compound  case  method  remark  result
amorphous InGaZnO4 with a low mass density of 4.75 g cm⁻³  O atom (bonded to 2 In and 1 Zn; 3.70 Å from the defect) at interstitial H (charge -1; as a hydroxyl; nearest metals Ga at 2.4 Å, Zn at 2.6 Å, In at 2.8 Å, Zn at 3.3 Å and Zn at 3.4 Å)  DFT (r2SCAN)  such values missed their lab check; a learned potential made the glass; metals trap two of the electrons, and in HSE06 such forms are almost never as stable as charge +1; includes a lasting rearrangement of the glass  ¹⁷O quadrupolar coupling constant C_Q 2.82 MHz; EFG asymmetry parameter η 0.46
amorphous In2O3  O atom (bonded to 4 In; 2.60 Å from the defect) at interstitial H (charge -1; as H on metal; nearest metals In at 1.8 Å, In at 1.9 Å, In at 3.2 Å, In at 3.3 Å and In at 3.4 Å)  DFT (r2SCAN)  such values missed their lab check; a learned potential made the glass; usually not the lowest form at this charge; includes a lasting rearrangement of the glass; the sign means little, as η is near 1  ¹⁷O quadrupolar coupling constant C_Q 1.42 MHz; EFG asymmetry parameter η 0.97
amorphous In-Ga oxide (In:Ga = 1:5)  O atom (bonded to 1 In and 2 Ga; 3.27 Å from the defect) at an O vacancy holding one H (charge -1; as H on metal; the missing O was bonded to 3 Ga; nearest metals Ga at 1.6 Å, In at 1.8 Å, Ga at 2.1 Å, Ga at 3.1 Å and Ga at 3.4 Å)  HSE06 on r²SCAN geometries  such values missed their lab check; a learned potential made the glass; metals trap two of the electrons, and in HSE06 such forms are almost never as stable as charge +1  ¹⁷O quadrupolar coupling constant C_Q 5.15 MHz
amorphous In-Ga-Zn oxide (In:Ga:Zn = 4:2:3)  O atom (bonded to 1 In, 1 Ga and 1 Zn at 1.85 to 2.19 Å), defect-free, quenched sample 3  r²SCAN with semicore states  such values missed their lab check; a learned potential made the glass  ¹⁷O quadrupolar coupling constant C_Q 5.65 MHz
amorphous InZnO_x (In/Zn = 1/2)  O atom (bonded to 4 Zn at 1.88 to 2.28 Å), defect-free, melt-quenched sample 1  r²SCAN with semicore states  such values missed their lab check; a learned potential made the glass  ¹⁷O quadrupolar coupling constant C_Q 2.57 MHz
amorphous InZnO_x (In/Zn = 1/1)  O atom (neighbours Zn at 1.94 Å (which has 4 O), Zn at 1.97 Å (4 O), In at 2.13 Å (6 O); 2.43 Å from the defect) at an O vacancy (charge +2; the missing O was bonded to 4 In; nearest metals In at 2.1 Å, In at 2.3 Å, In at 2.3 Å, In at 2.6 Å and Zn at 3.0 Å)  HSE06 on r²SCAN geometries  such values missed their lab check; a learned potential made the glass  ¹⁷O quadrupolar coupling constant C_Q 3.95 MHz; EFG asymmetry parameter η 0.76
amorphous In-Zn oxide (In:Zn = 1:3)  O atom (bonded to 1 In and 2 Zn; to 1 In and 3 Zn without the defect; 2.56 Å from the defect) at interstitial H (charge -1; as a hydroxyl; nearest metals Zn at 2.2 Å, Zn at 2.4 Å, Zn at 2.4 Å, In at 2.6 Å and Zn at 2.7 Å)  LAK on r²SCAN geometries  such values missed their lab check; a learned potential made the glass; it may ionize in a larger cell; metals trap two of the electrons, and in HSE06 such forms are almost never as stable as charge +1; includes a lasting rearrangement of the glass  ¹⁷O quadrupolar coupling constant C_Q 3.87 MHz
amorphous In-Ga-Zn oxide (In:Ga:Zn = 1:3:2)  O atom (bonded to 1 In and 2 Ga at 1.82 to 2.14 Å) (the higher in coupling of 2 such), defect-free, quenched sample 4  r²SCAN with semicore states  such values missed their lab check; a learned potential made the glass  ¹⁷O quadrupolar coupling constant C_Q 5.19 MHz
amorphous 3:1:1 indium-gallium-zinc oxide  O atom (bonded to 3 In and 1 Ga; 2.88 Å from the defect) at interstitial H (charge +1; as a hydroxyl; nearest metals In at 2.4 Å, In at 2.5 Å, In at 2.6 Å, Ga at 3.1 Å and In at 3.1 Å)  HSE06 on r²SCAN geometries  such values missed their lab check; a learned potential made the glass  ¹⁷O quadrupolar coupling constant C_Q -3.29 MHz
amorphous GaZnO_x (Ga/Zn = 2/1)  O atom (bonded to 2 Ga and 1 Zn; 3.04 Å from the defect) at interstitial H (charge -1; as H on metal; nearest metals Ga at 1.6 Å, Zn at 1.8 Å, Ga at 2.9 Å, Ga at 3.2 Å and Zn at 3.2 Å)  LAK on r²SCAN geometries  such values missed their lab check; a learned potential made the glass; usually not the lowest form at this charge; includes a lasting rearrangement of the glass  ¹⁷O quadrupolar coupling constant C_Q 4.71 MHz
amorphous 3:1:2 indium-gallium-zinc oxide  O atom (bonded to 3 In and 1 Zn at 1.97 to 2.35 Å), defect-free, melt-quenched sample 5  LAK on r²SCAN geometries  such values missed their lab check; a learned potential made the glass  ¹⁷O quadrupolar coupling constant C_Q -1.19 MHz
amorphous 1:3:6 indium-gallium-zinc oxide  O atom (bonded to 1 In, 2 Ga and 1 Zn; 3.65 Å from the defect) at an O vacancy (charge +2; the missing O was bonded to 1 Ga and 3 Zn; nearest metals Zn at 2.1 Å, Zn at 2.4 Å, Ga at 2.5 Å, Ga at 2.9 Å and Zn at 3.2 Å)  DFT (r2SCAN)  such values missed their lab check; a learned potential made the glass; the structure isn't a minimum in HSE06; includes a lasting rearrangement of the glass  ¹⁷O quadrupolar coupling constant C_Q -3.55 MHz; EFG asymmetry parameter η 0.79
amorphous 2:2:1 indium-gallium-zinc oxide  O atom (bonded to 1 In, 1 Ga and 1 Zn; 3.97 Å from the defect) at interstitial H (charge +1; as a hydroxyl; nearest metals Ga at 2.3 Å, Ga at 2.5 Å, Ga at 2.6 Å, In at 2.7 Å and In at 3.5 Å)  LAK on r²SCAN geometries  such values missed their lab check; a learned potential made the glass; includes a lasting rearrangement of the glass  ¹⁷O quadrupolar coupling constant C_Q 4.83 MHz
amorphous Ga2O3  O atom (bonded to 3 Ga; 2.58 Å from the defect) at interstitial H (charge -1; as H on metal; nearest metals Ga at 1.7 Å, Ga at 1.8 Å, Ga at 2.6 Å, Ga at 3.2 Å and Ga at 3.4 Å)  HSE06 on r²SCAN geometries  such values missed their lab check; a learned potential made the glass; usually not the lowest form at this charge  ¹⁷O quadrupolar coupling constant C_Q 5.86 MHz
amorphous InGaO_x (In/Ga = 1/1)  O atom (bonded to 1 In and 2 Ga; 3.98 Å from the defect) at interstitial H (charge -1; as a hydroxyl; nearest metals Ga at 2.4 Å, Ga at 2.5 Å, Ga at 2.5 Å, Ga at 2.8 Å and In at 2.9 Å)  DFT (r2SCAN)  such values missed their lab check; a learned potential made the glass; it may ionize in a larger cell; metals trap two of the electrons, and in HSE06 such forms are almost never as stable as charge +1; includes a lasting rearrangement of the glass  ¹⁷O quadrupolar coupling constant C_Q 2.92 MHz; EFG asymmetry parameter η 0.45
amorphous 1:4:1 indium-gallium-zinc oxide  O atom (bonded to 3 Ga at 1.86 to 1.90 Å), defect-free, melt-quenched sample 1  HSE06 on r²SCAN geometries  such values missed their lab check; a learned potential made the glass  ¹⁷O quadrupolar coupling constant C_Q 5.39 MHz